DFT results

At the PBEsol level, Ba2FeZnN [P4/mmm, no. 123] (remark: not the ground state; doubtful; without LO-TO splitting) shows a highest-frequency Γ mode without LO–TO splitting of 734 cm⁻¹.
According to SevenNet-l3i5 (machine-learned potential), CsRbLa2O4 [P-6m2] has a minimum optical phonon frequency ω_min at the Γ point (imaginary modes negative) of 31.04 cm⁻¹.
According to SevenNet-l3i5 (machine-learned potential), CaPdAgSn2 [C2, no. 5] has a cell volume per atom of 24.5 Å³ per atom.
At the HSE06 level, BeCdSnPbP4 [I-4, no. 82] shows a ρ_calc of 5.165 g/cm^3, an average nearest-neighbor distance of 2.336 angstrom, a unit-cell parameter a of 5.676 angstrom, a lattice parameter c of 11.40 angstrom and a mean bond length between the Pb site and its 4 nearest neighbours of 2.622 angstrom.
According to r2SCAN+D3(BJ), Nb2SSeTe2 [P3m1] (P3m1 order with 27% unlike pairs) has a formation energy from the elements of -0.80 eV/atom.
According to PBEsol, Co5PbGe [P4/mmm, no. 123] has a formation energy from the elements of 0.32 eV/atom.
At the PBEsol level, Mn3Fe2Co2 [R3m] shows a formation energy from the elements of 0.03 eV/atom.
According to DD-RSH-CAM, Ba2Cu2Cd2Te5 [P1, no. 1] (at 1.5 GPa) has a calculated direct band gap of 1.985 eV.
At the r2SCAN level, MnZnGa4O8 [F-43m, no. 216] (+1% biaxial strain in the (111) plane) (remark: doubtful) shows a hole effective mass (harmonic mean over directions) of 2.159 m_e.
According to TM, Sc4RuNi2Zn [R-3m, no. 166] (remark: doubtful: it includes the strain energy of another functional's geometry) has a formation energy from the elements of -0.43 eV/atom.
According to HSE06+D3(BJ), C20H12I2N4O4 [Cc, no. 9] (remark: doubtful: the cell isn't fully relaxed) has a CBM effective mass of 8.46 m_e.
According to PBEsol, Hf2Mn [I4/mmm] has an elastic constant C13 of 88.67 GPa, an elastic constant C33 of 212.2 GPa, an elastic constant C44 of 13.13 GPa, an isotropic Poisson ratio (VRH) of 0.392, a polycrystalline longitudinal elastic wave velocity v_l of 3.677 km/s and a transverse elastic wave velocity in the polycrystal of 1.548 km/s.